DFT results

With HSE06 on r²SCAN geometries, we obtain for a Zn atom (neighbours O at 1.92, 1.98 and 2.14 Å; H at 1.64 Å; nearest metal Zn at 2.72 Å; 1.64 Å from the defect) at an O vacancy holding one H (charge -1; as H on metal; the missing O was bonded to 2 In, 1 Ga and 1 Zn; nearest metals In at 1.6 Å, In at 2.0 Å, Zn at 2.2 Å, Ga at 3.3 Å and Ga at 3.4 Å) in amorphous InGaZnO4 (remark: such values missed their lab check; a learned potential made the glass; metals trap two of the electrons, and in HSE06 such forms are almost never as stable as charge +1; the sign means little, as η is near 1) a QCC C_Q for Zn-67 of 23.4 MHz and an electric-field-gradient (EFG) asymmetry η of 0.95.
Calculations on a Zn atom (bonded to 4 O at 1.92 to 2.06 Å) in a-InGaZnO (In:Ga:Zn = 10:1:1) (defect-free, quenched sample 4) with LAK on r²SCAN geometries (remark: such values missed their lab check; a learned potential made the glass) yield a QCC C_Q for Zn-67 of 17.6 MHz.
With HSE06 on r²SCAN geometries, we obtain for a Zn atom (bonded to 4 O at 1.97 to 2.02 Å) in In-Zn-O in the amorphous phase (In:Zn at. ratio 1:1) (defect-free, quenched sample 4) (remark: such values missed their lab check; a learned potential made the glass) a QCC C_Q for Zn-67 of 32.2 MHz.
Calculations on a Zn atom (bonded to 4 O; 2.65 Å from the defect) at an O vacancy holding one H (charge -1; as H on metal; the missing O was bonded to 1 Ga and 2 Zn; nearest metals Zn at 1.6 Å, Ga at 1.6 Å, Zn at 2.2 Å, Zn at 2.6 Å and In at 3.3 Å) in a-InGaZnO (In:Ga:Zn = 2:1:1) with HSE06 on r²SCAN geometries (remark: such values missed their lab check; a learned potential made the glass; the structure isn't a minimum in HSE06; it may ionize in a larger cell; metals trap two of the electrons, and in HSE06 such forms are almost never as stable as charge +1) yield a QCC C_Q for Zn-67 of 40.4 MHz.
Calculations on a Zn atom (bonded to 4 O at 1.89 to 2.03 Å) in In-Zn-O in the amorphous phase (In:Zn at. ratio 1:3) (defect-free, quenched sample 4) with HSE06 on r²SCAN geometries (remark: such values missed their lab check; a learned potential made the glass) yield a QCC C_Q for Zn-67 of -19.0 MHz.
With LAK on r²SCAN geometries, we obtain for a Zn atom (bonded to 4 O at 1.94 to 2.00 Å) in a-InGaZnO (In:Ga:Zn = 3:1:2) (defect-free, quenched sample 4) (remark: such values missed their lab check; a learned potential made the glass) a QCC C_Q for Zn-67 of 22.0 MHz.
Calculations on a Zn atom (bonded to 4 O; 3.23 Å from the defect) at an O vacancy (charge +2; the missing O was bonded to 1 In, 1 Ga and 2 Zn; nearest metals Ga at 2.0 Å, Zn at 2.1 Å, Zn at 2.6 Å, In at 2.7 Å and Zn at 3.2 Å) in a-InGaZnO (In:Ga:Zn = 1:1:4) with DFT (r2SCAN) (remark: such values missed their lab check; a learned potential made the glass; includes a lasting rearrangement of the glass) yield a QCC C_Q for Zn-67 of -17.7 MHz and an electric-field-gradient (EFG) asymmetry η of 0.79.
With LAK on r²SCAN geometries, we obtain for a Zn atom (bonded to 4 O at 1.86 to 2.11 Å) in a-InGaZnO (In:Ga:Zn = 2:1:2) (defect-free, quenched sample 4) (remark: such values missed their lab check; a learned potential made the glass) a QCC C_Q for Zn-67 of -24.6 MHz.
Calculations on a Zn atom (bonded to 5 O at 2.00 to 2.27 Å) in amorphous In-Ga-Zn oxide (In:Ga:Zn = 1:1:2) (defect-free, quenched sample 4) with DFT (r2SCAN) (remark: such values missed their lab check; a learned potential made the glass) yield a QCC C_Q for Zn-67 of -12.9 MHz and an electric-field-gradient (EFG) asymmetry η of 0.68.
Calculations on a Zn atom (bonded to 5 O; 3.66 Å from the defect) at interstitial H (charge +1; as a hydroxyl; nearest metals Zn at 2.3 Å, In at 2.4 Å, Ga at 2.5 Å, Zn at 2.7 Å and In at 3.0 Å) in a-InGaZnO (In:Ga:Zn = 4:2:3) with DFT (r2SCAN) (remark: such values missed their lab check; a learned potential made the glass; includes a lasting rearrangement of the glass; the sign means little, as η is near 1) yield a QCC C_Q for Zn-67 of -6.8 MHz and an electric-field-gradient (EFG) asymmetry η of 0.99.
With HSE06 on r²SCAN geometries, we obtain for a Zn atom (bonded to 4 O; 3.54 Å from the defect) at interstitial H (charge -1; as H on metal; nearest metals Zn at 1.7 Å, In at 1.8 Å, In at 2.7 Å, Zn at 3.3 Å and In at 3.4 Å) in a-InGaZnO (In:Ga:Zn = 1:3:6) (remark: such values missed their lab check; a learned potential made the glass; usually not the lowest form at this charge) a QCC C_Q for Zn-67 of -12.7 MHz.
With LAK on r²SCAN geometries, we obtain for a Zn atom (bonded to 4 O and 1 H; to 4 O without the defect; 1.77 Å from the defect) at interstitial H (charge -1; as H on metal; nearest metals Zn at 1.7 Å, Zn at 1.7 Å, Zn at 1.8 Å, In at 2.9 Å and Zn at 3.3 Å) in a-InGaZnO (In:Ga:Zn = 5:1:6) (remark: such values missed their lab check; a learned potential made the glass; usually not the lowest form at this charge; includes a lasting rearrangement of the glass) a QCC C_Q for Zn-67 of 29.2 MHz.